Calculations on BaHMgSb (#156) with DFT-r2SCAN yield an atomic volume of 25.8 Å³/atom.
Calculations on HfSe$_4$SnTl$_2$ (#15) with G0W0 with spin-orbit coupling yield a computed bandgap energy of 1.10 eV.
Calculations on O$_4$ThTi (#141) with DD-r²SCANH with spin-orbit coupling yield a computed bandgap energy of 6.38 eV.
Calculations on CuF$_6$Nb (#148) with DFT-HSE06 yield a computed direct band gap of 1.95 eV.